Calculated properties

At the M11-L level, NbWRu2Ni4Si10 in C2 (at 4.5 GPa) shows an electronic density of states near the Fermi level (within about 0.4 eV) of 0.226 states/eV per atom.
According to LDA, monoclinic Ge₈Mo₃Ti in Pm has an electronic density of states near the Fermi level (within about 0.4 eV) of 0.425 states/eV per atom.